Within r2SCAN+rVV10, a free-standing (110) slab of cubic (Fm-3m) ZrO$_{2}$ with 8 cation layers (with 2 H2O taken up on each face per 36 Å² cell) (remark: not checked against measurements; the film left that phase as it relaxed, and what it became depends on the search) is found to have an average Bader charge per cation in cation layer 1 from each surface, both sides averaged of 2.66 e, an average Bader charge per cation in cation layer 2 from each surface, both sides averaged of 2.68 e, an average Bader charge per cation in cation layer 3 from each surface, both sides averaged of 2.68 e and an average Bader charge per cation in cation layer 4 from each surface, both sides averaged of 2.68 e. Within r2SCAN+rVV10, an unsupported (001) nanosheet comprising 6 cationic layers of orthorhombic Pca21-HfO$_{2}$ (polar axis c, 1×2 cell, with 1 × (O²⁻ added on the positive face and O²⁻ taken off on the negative face) per 52 Å² cell) (remark: not checked against measurements) is found to have an average cation Bader charge in cation layer 1 (counted from the positive polar surface) of 2.57 e, an average cation Bader charge in cation layer 2 (counted from the positive polar surface) of 2.65 e, an average cation Bader charge in cation layer 3 (counted from the positive polar surface) of 2.66 e, an average cation Bader charge in cation layer 4 (counted from the positive polar surface) of 2.66 e, an average cation Bader charge in cation layer 5 (counted from the positive polar surface) of 2.65 e and an average cation Bader charge in cation layer 6 (counted from the positive polar surface) of 2.56 e. Within r2SCAN+rVV10, an unsupported (100) nanosheet comprising 5 cationic layers of orthorhombic Pca21-Hf$_{0.5}$Zr$_{0.5}$O$_{2}$ (polar axis c, Hf and Zr in alternate planes, bare) (remark: not checked against measurements) is found to have an average cation Bader charge in cation layer 1 (counted from the positive polar surface) of 2.59 e, an average cation Bader charge in cation layer 2 (counted from the positive polar surface) of 2.66 e, an average cation Bader charge in cation layer 3 (counted from the positive polar surface) of 2.67 e, an average cation Bader charge in cation layer 4 (counted from the positive polar surface) of 2.66 e and an average cation Bader charge in cation layer 5 (counted from the positive polar surface) of 2.59 e.